{"compound": "Co at the Σ17 symmetric tilt GB in fcc Cu with boundary plane (410) and tilt axis [001]", "system": "substitutional at Cu site, 3.79 solute atoms/nm²", "method": "DFT (PBEsol)", "magnetic moment at the Co solute site [μ_B]": 1.66}
{"compound": "Co-for-Ru substitution at the Σ7 [-111] (321) symmetrical tilt GB of RuAl (CsCl prototype)", "system": "solute coverage 1.0 atoms/nm²", "method": "DFT-LDA", "remark": "the functionals differ on the solute's moment", "magnetic moment at the Co solute site [μ_B]": 0.00}
{"compound": "Co at the Σ3 (111)[1-10] symmetric tilt grain boundary (coherent twin) in fcc Rh", "system": "substituting for Rh, 1.33 solute atoms per nm²", "method": "DFT (PBEsol)", "magnetic moment at the Co solute site [μ_B]": 1.75}
{"compound": "substitutional Co on Ni sites at the Σ3 (111)[1-10] STGB in CsCl-structured NiAl", "system": "solute coverage 1.76 atoms/nm²", "method": "DFT (r2SCAN)", "remark": "the functionals differ on the solute's moment", "magnetic moment at the Co solute site [μ_B]": 0.95}
{"compound": "Co replacing Si at the (101) twin boundary of C54-type TiSi2", "system": "2.49 nm⁻² solute, setting a < b < c", "method": "DFT (PBEsol)", "remark": "the functionals differ on the solute's moment", "magnetic moment at the Co solute site [μ_B]": 0.72}